Calculations on O4TaW (Cmmm, no. 65) with PW91 yield a density of states within about 0.2 eV of the Fermi energy of 0.515 states/eV per atom. With PBEsol, we obtain for the (010) surface plane of C2KLaO6 (Cm, no. 8) (film 5.2 angstroms in thickness) a calculated minimum direct band gap of 4.190 eV. Calculations on OSe2TeZn4 (P-42m, no. 111) with RPBE (remark: doubtful: it includes the strain energy of another functional's geometry) yield an energy of mixing ΔE_mix (reference states: Zn4TeSe3 and Zn4TeO3, both in space group P-43m) of 55.62 meV/atom. With PBEsol, we obtain for Fe_Co in CoNbPb (Imm2, no. 44) (biaxial ε∥ = +3% on (110), 25% Fe) a total spin moment per cell of 0.983 μ_B and a maximum spin magnetic moment on a single atom of 1.128 μ_B.